DFT results

Ca₂AsH [P4/mmm, #123]; PBE; lowest optical phonon at the zone centre (negative if imaginary): 38.25 cm⁻¹
MgCdHg₃S₅ [Imm2, #44]; PBEsol; lowest optical phonon at the zone centre (negative if imaginary): 24.48 cm⁻¹
cubic RbCdF₃; PET-MAD-S 1.6 (machine-learned potential); lowest optical phonon at the zone centre (negative if imaginary): 66.69 cm⁻¹
Ge₃Si [P4̄m2, #115], -3% biaxial strain in the (100) plane, other dimensions held; rVV10; lowest optical phonon at the zone centre (negative if imaginary): 75.72 cm⁻¹